Simulation summary

SnW3S7Se (space group P3m1), neutral interstitial fluorine atom, supercell size: 36 atoms; rVV10; electronic DOS in a window of about ±0.4 eV centered on the Fermi energy 0.148 states/eV per atom
AlCu2Ag (space group P4mm), neutral missing copper atom (8-fold site), pure-element reservoirs, 32-atom supercell; DFT (LDA) (remark: doubtful: it includes the strain energy of another functional's geometry); ΔEf 1.12 eV
RuMgAs (space group P4/nmm); PBEsol+DMFT; highest long-lived on-site d-electron moment in the paramagnetic (PM) phase 0.084 μ_B; maximum instantaneous local moment of a d shell 1.409 μ_B
ordered Ta0.4375Nb0.5625 (space group Pm-3m), neutral missing tantalum atom (site 2 of 3), Nb-rich limit, 32-atom supercell; DFT-HSE06 (remark: doubtful: it includes the strain energy of another functional's geometry); ΔEf 2.33 eV
Au4Ti (space group I4/m), (101) face, 13.5 Å slab; DFT-r2SCAN; electronic DOS in a window of about ±0.2 eV centered on the Fermi energy 0.500 states/eV per atom
Pt2Au (space group P-3m1); WC; electronic DOS in a window of about ±0.2 eV centered on the Fermi energy 1.205 states/eV per atom; mean carrier speed at the Fermi energy 4.096 10⁵ m/s
Hf2PtS3Se3 (space group Cm), sheet, 2 layers; optB88-vdW; EA 4.95 eV
ZnRuLaBa3O8 (space group Amm2); DFT-PBEsol; volume 15.0 A^3/atom
Pd3S (space group Cmcm), (100) surface, 14.6 Å film; DFT-HSE06 (remark: doubtful: it includes the strain energy of another functional's geometry); γ_surf 1.18 J/m2
Pt3Rh5 (space group P4/mmm); PET-OMAD-S (machine-learned potential); single-crystal elastic constant C44 159.4 GPa; Hill-averaged Poisson ratio 0.292; vL (polycrystal) 5.412 km s⁻¹; transverse acoustic velocity vT in polycrystalline form 2.933 km s⁻¹; Debye characteristic temperature from elastic data 404.0 K
Mn2Co3Si (space group Cmmm), (010) surface, 17.9 Å film; DFT-PBEsol; work function Φ 4.79 eV
MoTiSeTe3 (space group C2/m); r2SCAN+rVV10; average interlayer spacing 6.686 Å